First-principles data

Calculations on NbCu7 (Fm-3m) with PBEsol+DMFT yield a largest lasting moment of a d shell in the paramagnet of 1.105 μB and a largest instantaneous moment of a d shell of 2.051 μB.
With PBEsol, we obtain for orthorhombic C6CrSi4Zr (Pmm2, No. 25) (-1% strain applied along the [001] axis) a volume of 11.2 Å³ per atom.
With PBEsol+DMFT, we obtain for tetragonal Al3Co4Si (P4/mmm, No. 123) (pressurized to 2.5 GPa) a largest lasting moment of a d shell in the paramagnet of 0.246 μB, a largest instantaneous moment of a d shell of 1.321 μB and a mass enhancement of the quasiparticles of 1.480.
Calculations on NbCoCu4 (F-43m) with PBEsol yield a bulk modulus of 199 GPa.
With TASK, we obtain for GaAl7P2As6 (Pm) a theoretical smallest direct gap of 2.385 eV.
With MS0, we obtain for Ba2IrPtSe6 (Fm-3m) (at 4 GPa) a density of states within about 0.2 eV of the Fermi level of 1.056 states/eV per atom.
With r²SCAN+D3(BJ), we obtain for monoclinic C8H6Te2 (P21/c, No. 14) (pressurized to 0.5 GPa) a volume of 12.9 Å³ per atom.
Calculations on PdNiGe2 (P21/m) (at 6 GPa) with HSE06 yield a volume of 14.1 Å³ per atom.
Calculations on CH4N2Te (P21212) with optB88-vdW yield a theoretical smallest direct gap of 1.886 eV.
Calculations on tetragonal Ag2MgS4Sn (P-42m, No. 111) with SevenNet-l3i5 (machine-learned potential) yield a bulk modulus of 51 GPa.
Calculations on Ni8FeCo (Cmmm) (on the lattice of Rh8FeCo) with r2SCAN yield a density of states within about 0.2 eV of the Fermi level of 1.107 states/eV per atom, a spin polarisation near the Fermi level of -68.92 % and a largest spin moment on one atom of 3.311 μB.
With HSEsol, we obtain for tetragonal PW (I41md, No. 109) (remark: doubtful: it includes the strain energy of another functional's geometry) an energy relative to the Pnma structure of 13.84 meV/atom.
Calculations on rhombohedral La4MgZn2 (R-3m, No. 166) with HSE06 yield a theoretical band gap of 0.00 eV.
Calculations on zinc blende GeSi with LDA yield a hole mass (harmonic mean over directions) of 0.147 m_e.
Calculations on orthorhombic In5S3Sb3 (Pmm2, No. 25) with PBEsol yield a formation energy of -0.22 eV per atom.
Calculations on rhombohedral Ag2CuGaLa4 (R-3m, No. 166) with SevenNet-l3i5 (machine-learned potential) (remark: without LO-TO splitting) yield a highest zone-center phonon frequency of 93 cm⁻¹.